First-principles data

[PBE+D3(BJ)] monoclinic CuSnO₂ in Pm, No. 6: mean distance between the copper site and the 3 closest atoms = 2.096 Å